- amorphous In-Ga-Zn oxide (In:Ga:Zn = 2:3:1), O atom (bonded to 1 In and 2 Ga; to 3 Ga without the defect; 3.26 Å from the defect) at interstitial H (charge -1; as a hydroxyl; nearest metals Zn at 2.5 Å, Ga at 2.5 Å, Ga at 2.6 Å, Ga at 2.8 Å and Ga at 3.2 Å): DFT-r2SCAN (remark: such values missed their lab check; a learned potential made the glass; metals trap two of the electrons, and in HSE06 such forms are almost never as stable as charge +1) electric quadrupole coupling constant C_Q of the O-17 nucleus 4.99 MHz, electric-field-gradient (EFG) asymmetry η 0.31
- SrNb4O6 in P4/mmm, relaxed using the r2SCAN functional: r²SCAN + Boltzmann transport with a constant relaxation time (remark: this method missed its lab check on Hall coefficients for a constant mean free path; the mean Hall coefficient's sign depends on the scattering that is assumed; so anisotropic that a polycrystal's value can lie far from the mean; numerically unsure, as it hardly conducts in one direction) low-field Hall coefficient R0 for H ∥ a at T = 295 K 0.995 ×10⁻¹⁰ m³/C, ordinary weak-field Hall coefficient at 295 K with the field along the c axis (negative for electron-like carriers) -2.60 ×10⁻¹⁰ m³/C, direction-averaged ordinary low-field Hall coefficient RH at 295 K (negative for electrons) -0.202 ×10⁻¹⁰ m³/C
- the gas-phase reaction ScCp2Cl → ScCpCl + Cp: ωB97M(2)//PBE0-D3(BJ) (remark: not checked against measurements) enthalpy of reaction at 298 K 427.8 kJ mol⁻¹
- hydroxylated anatase TiO2(001) with 4.7 terminal OH/nm² after adsorption of 3.1 HF/nm², 1.28 nm² slab cell: r²SCAN+rVV10 (remark: from a provisional projection) ICOHP(H-O), mean for added H bonded to 1 O -9.25 eV, mean ICOBI per H–O bond, added H with 1 O neighbours 0.77
- elementary step CH3C(CH)CH3* → CH3C(CH)CH2* + H* on Si-terminated MoSi2(10-11) (hexagonal phase): rev-vdW-DF2 (remark: the barrier may be too low, as DFT didn't follow the whole path) breaking C-H bond distance at the TS 1.73 Å, rigid-slab imaginary frequency at the first-order saddle point, given as a positive number 513 1/cm, Bader charge on the adsorbate in the transition state (net) -1.26 e, ZPE correction to Ea,fwd -0.19 eV
- pristine Ru(0001), ordered monolayer of the thiol C11H24S (R-SH → RS* + ½ H2, R = undecyl), 5.29 × 10¹⁴ molecules/cm², 1 per cell: optB88-vdW on rev-vdW-DF2 geometries (remark: this kind of calculation missed its lab check; such changes were mostly too negative; noisy by about 0.05 eV) work function change upon coating -2.42 eV
- WSi2 in I4/mmm, Co migration by the interstitial mechanism: RPBE on r²SCAN geometries (remark: not checked against measurements) Em along [001] 3.72 eV, upper bound on the migration barrier for three-dimensional diffusion 3.78 eV
- β-Si3N4 in P63/m, C on Si's site next to interstitial O, in its lowest form at each charge: DFT-r2SCAN (remark: not checked against measurements) relaxation volume at charge -2, Fermi level at the top of the valence band 3.3 Å³, charge-state -2 relaxation volume, Fermi level pinned to the conduction band edge -1.3 Å³, linear strain dependence of the formation energy under in-plane biaxial tension on (001), defect charge -2, Fermi level pinned at the valence band edge -130 meV/%, lowest slope of formation energy vs. tensile strain among defect orientations, uniaxial stress along [100], charge -2, Fermi level at the valence band maximum -95 meV/%, strain coefficient of the formation energy (tension positive) for uniaxial loading along [100] with free lateral relaxation, most positive over orientations, charge -2, Fermi level at EV -4 meV/%
- non-crystalline SiO2 with 4.1 surface OH groups per square nanometer, reaction O-H* + MoOCl4 → O-MoOCl3* + HCl at a full inhibitor layer of butylphosphonic acid (bound by BuPO3H2 + OH* → PC4H10O3* + H2O; 3.4 per nm²), less one molecule per cell,, in-plane cell area 1.45 nm²: optB88-vdW//r²SCAN+rVV10 (remark: not checked against measurements; one patch of a glass that a learned potential made; the slab has a lower form) energy of the transition state with respect to the separated reactants 0.55 eV, ΔE‡ (from the adsorbed state) 2.11 eV, ΔETS = ETS(with inhibitor) − ETS(without inhibitor), best site on each surface 0.97 eV, energy change of reaction from isolated reactants to adsorbed products -0.33 eV, overall energy change of reaction from isolated reactants to isolated products -0.12 eV
- Si, Ti on a lattice site, charge -1, spin 1/2, about D2d symmetry, nucleus: Si with 3 Si at 2.33 to 2.34 Å and 1 Ti at 2.50 Å, 2.5 Å from the atom with the most spin, mean of 4 alike: PBEsol on HSE06 geometries (remark: sensitive to the k-mesh; the isotropic part lacks core polarization) ²⁹Si isotropic hf coupling (Axx + Ayy + Azz)/3 17.1 MHz, b(²⁹Si) (A∥ = a + 2b) 0.87 MHz
- amorphous ternary oxide containing gallium and zinc in a mole ratio of 1 to 5, O atom (bonded to 1 Ga and 3 Zn; 3.53 Å from the defect) at an O vacancy holding two H (charge +2; as one H on metal and a hydroxyl; the missing O was bonded to 2 Ga and 1 Zn; nearest metals Ga at 1.4 Å, Zn at 1.9 Å, Ga at 2.3 Å, Zn at 3.6 Å and Zn at 3.6 Å): DFT-r2SCAN (remark: not checked against measurements; a learned potential made the glass; includes a lasting rearrangement of the glass; without the cell's charged background, about 0.2 eV higher per unit of positive charge; with the core hole its sign may differ) O 1s XPS binding energy shift (initial-state approximation) referenced to the mean of all O sites in the defect-free film 0.02 eV, initial-state contribution to the O 1s binding energy shift, referenced to the same atom with no defect present -0.23 eV
- a single Rh adatom at an A step (with a square microfacet), with Sb in every second site of its edge, of Rh(111): transition-state theory on PBEsol (remark: the same calculation in r2SCAN+rVV10 missed its lab check on barriers; the adatom is metastable, as it's lower once it enters or rearranges the surface; the added element's arrangement is assumed) Γ_hop per path on the terrace at 25 °C 6.3e+09 s⁻¹, Γ_hop per path on the terrace at 100 °C 2e+10 s⁻¹, Γ_hop per path on the terrace at 250 °C 7.2e+10 s⁻¹
- ZnInGaO4 in R3m, P-for-O substitution, ordered approximation, O position with 3 Ga + 1 Zn in the first coordination shell, net defect charge -1: DFT-r2SCAN phosphorus–gallium distance for the 3 closest gallium neighbors 2.20 Å, P–Ga bond-stretching stiffness for each of the 3 Ga atoms closest to P 12.1 eV/Å², dNN(P–In) 2.48 Å, bond-stretching force constant k between P and its nearest In neighbor 7.8 eV/Å², dNN(P–Zn) 2.91 Å, bond-stretching force constant k between P and its nearest Zn neighbor -0.2 eV/Å²
- Zr2Al4C5 in R-3m, r2SCAN structure: r²SCAN + SOC average Fermi velocity 4.41 ×10⁵ m/s
- gaseous InBrI, name: bromoiodoindium: PBE0-D3(BJ)//ωB97X-D3(BJ) (remark: not checked against measurements; probably a little low, as the bonds to iodine come out too short) EA_v 2.56 eV, anion VDE 3.42 eV
- step in which adsorbed Al(C2H5)3F and adsorbed TaF4 react to give adsorbed Al(C2H5)2F and adsorbed Ta(C2H5)F4 on Al-terminated Al3Ta(110): rev-vdW-DF2 (remark: this method puts whole depositions too far uphill) reaction energy with each species adsorbed separately -0.35 eV
- Al substituting for Ru at the metastable form of the coincidence interface of RuAl(110) with O-terminated α-quartz SiO2(0001), antisite coverage of 1 per 1.26 nm², lattice matching 10:6 (surface cells), θ = 0°, ε(SiO2) = 1.1%, -1%: DFT-r2SCAN (remark: not checked against measurements; an idealized interface, with no sites tried inside the SiO2; the partner has distorted; the clean interface may be only metastable; may not be fully relaxed; the host has moments that may be an artifact; the interface was relaxed in a higher electronic state; the conductor would break within itself first; the fracture surfaces are metastable; the bare oxygen-rich face may have a lower form) free-surface segregation energy in RuAl, antisite on the RuAl fracture surface, referenced to a bulk substitutional site (negative if bound) -2.25 eV
- ZnO, Ag-for-Zn substitution, charge 0, spin 1/2, about C3v symmetry, nucleus: Zn with 4 O at 1.95 to 1.98 Å, 3.23 Å from the atom with the most spin, mean of 3 alike: r²SCAN on HSE06 geometries ⁶⁷Zn quadrupolar coupling constant CQ 2.65 MHz, site spin magnetisation (Voronoi-cell integration) 0.006 electrons
- the first transition state in the aqueous oxidation of the Si-Ge bond of Si(GeH3)(OH)2-GeH3 (a cluster model of SiGe) by H2O2 with F⁻, 3 further explicit waters, etchant at 1 mol/L, its parts already together, multistep oxidation; at this point: Si-F forms: ωB97M-V/SMD//B3LYP-D4 Si-Ge Wiberg bond order (bond to the leaving group) 0.91, partial charge on the central Si from IAO population analysis 1.17 e, IAO charge q(Ge) of the leaving atom 0.17 e, Wiberg bond order (WBO) of the forming silicon–fluorine bond 0.19
- the reaction N2H4* + Cl* → NH2NH* + HCl* on Mo(110) precovered with 5.3 Cl per nm², 1.12 nm² cell: RPBE//rev-vdW-DF2 (remark: an adsorbed state may be short-lived; the layer rearranges into a higher form than its reference, and a lower one may exist) reverse activation barrier from the separately adsorbed products 0.26 eV
- hafnon (HfSiO4), N-for-O substitution, charge +3, spin 1, about C1 symmetry, nucleus: Si with 4 O at 1.58 to 1.77 Å, 2.4 Å from the atom with the most spin: DD-PBE0 on HSE06 geometries (remark: this charge is never the stable one; a lower, rearranged state exists) site spin magnetisation (Voronoi-cell integration) 0.018 electrons
- amorphous In-Ga-Zn oxide (In:Ga:Zn = 2:1:1), Zn atom (bonded to 4 O; 3.52 Å from the defect) at an O vacancy holding two H (charge +2; as one H on metal and a hydroxyl; the missing O was bonded to 1 In, 1 Ga and 2 Zn; nearest metals In at 1.8 Å, Zn at 2.0 Å, Zn at 2.2 Å, Ga at 2.4 Å and Zn at 3.6 Å): HSE06 on r²SCAN geometries (remark: such values missed their lab check; a learned potential made the glass) ⁶⁷Zn NMR quadrupolar coupling parameter C_Q 24.6 MHz
- dissociation of ZrHCl2 into ZrCl2 and H in the gas phase: r²SCAN-D4//ωB97X-D3(BJ) (remark: not checked against measurements) bond strength (BDE, 0 K) 3.00 eV
- gas-phase reaction [ZnCl(OiPr)]2 → 2 ZnCl(OiPr): ωB97M-V//PBE0-D3(BJ) (remark: not checked against measurements) dissociation enthalpy ΔH at 298 K 190.9 kJ mol⁻¹, free energy change ΔG for the reaction at 298 K, 1 bar 138 kJ mol⁻¹, free energy change ΔG for the reaction at 500 K, 1 bar 99 kJ mol⁻¹, free energy change ΔG for the reaction at 700 K, 1 bar 60 kJ mol⁻¹
- Ir substituted at the W position in non-crystalline W2N, arithmetic mean over sites: RPBE on r²SCAN geometries (remark: not checked against measurements; a learned potential made the glass; some hops differ from the host atom's; some hops end in hardly any well; sites were chosen for an easy hop of the host's atom) vacancy-hop activation energy relative to W self-diffusion (migration barrier difference minus binding energy) -0.02 eV
- gaseous Ru(CO)4(SMe2), name: tetracarbonyl(dimethyl sulfide)ruthenium: ωB97M-V without VV10//ωB97X-D3(BJ) total dipole moment 4.69 D
- gas-phase reaction Al(CH3)F2 → AlF + CH3F: transition-state theory on PBE0-D3(BJ) with Lindemann falloff (remark: the same calculation in ωB97M-V missed its lab check on main-group rates) log10 of the pressure-dependent rate constant in s⁻¹ at 300 °C and 100 Pa of N2 -25.3
- non-crystalline Al2O3 with 7.2 surface OH groups per square nanometer, reaction OH* + MeSH → SMe* + H2O (MeSH = methanethiol), surface cell area 1.11 nm², p = 10 Pa: transition-state theory on ωB97M-V//r²SCAN+rVV10 (remark: r2SCAN+rVV10 missed its lab check on sticking probabilities; no saddle was found; one patch of a glass that a learned potential made; the product isn't quite the equation's; the slab has a lower form) base-10 logarithm of the per-site net rate in s⁻¹ at 150 °C, assuming no competing reactions -4.5, base-10 logarithm of the per-site net rate in s⁻¹ at 250 °C, assuming no competing reactions -3.5, base-10 logarithm of the per-site net rate in s⁻¹ at 350 °C, assuming no competing reactions -2.8, base-10 logarithm of the per-site net rate in s⁻¹ at 450 °C, assuming no competing reactions -2.2
- RuAl in Pm-3m, chlorine trapped by the aluminum vacancy: PBEsol on rescaled r²SCAN geometries (remark: not checked against measurements; the lone vacancy reconstructs, with one Ru atom moved from its own site to a site of Al) base-10 logarithm of the number of vacancies per host atom needed to bind half of the chlorine atoms at 100 °C -59.7, base-10 logarithm of the number of vacancies per host atom needed to bind half of the chlorine atoms at 400 °C -33.1, base-10 logarithm of the number of vacancies per host atom needed to bind half of the chlorine atoms at 800 °C -20.8
- HfO2 in the amorphous state, reaction Hf-O + H2O → Hf-OH + H-O of one molecule with one Hf-O bond, for a single typical 2.21 Å bond, target Hf 6-fold coordinated by O, leaving O 4-fold by Hf at 92°, 97° and 121° to the bond: PBE0-D3(BJ) on r²SCAN+rVV10 geometries (remark: a learned potential made the glass) computed gamma-point energy gap of the simulation cell before exposure to the molecule 6.11 eV, computed zone-center band gap of the supercell with the intact molecule next to the reaction site 6.15 eV, computed Γ-point band gap of the cell at the transition state 6.17 eV, computed Eg (supercell, Γ, product state) 6.20 eV
- amorphous ternary oxide containing indium and zinc in a mole ratio of 5 to 1, O atom (neighbours Zn at 1.99 Å (which has 4 O), In at 2.04 Å (4 O), In at 2.19 Å (6 O), In at 2.35 Å (6 O); 3.23 Å from the defect) at an O vacancy holding one H (charge +1; as H on metal; the missing O was bonded to 3 In and 1 Zn; nearest metals In at 2.0 Å, Zn at 2.5 Å, In at 2.6 Å, In at 2.8 Å and In at 3.0 Å): LAK ΔSCF on r²SCAN geometries (remark: not checked against measurements; a learned potential made the glass; without the cell's charged background, about 0.2 eV higher per unit of positive charge) O 1s chemical shift in binding energy, referenced to the average of all O sites in the defect-free film 0.71 eV
- gas-phase dissociative ionization e⁻ + NiCp → Ni⁺ + Cp + 2 e⁻: CCSD(T)//ωB97X-D3(BJ) (remark: not checked against measurements) thermochemical threshold at 0 K 10.86 eV